Task: estimate the r2SCAN result for tantalum trialuminide (I4/mmm) (D0₂₂ structure, uniaxial strain normal to (001), lateral dimensions fixed).
Answer: stiffness of the softest long-wavelength acoustic wave (at 12% tensile strain) 46.8 GPa and stiffness of the softest long-wavelength acoustic wave (at 15% tensile strain) 38.0 GPa

Q: What does PBEsol give for cobalt (P63/mmc) (under [10-11] uniaxial tensile stress)?
A: The stiffness of the softest long-wavelength acoustic wave (at 7.5% tensile strain) is 11.8 GPa.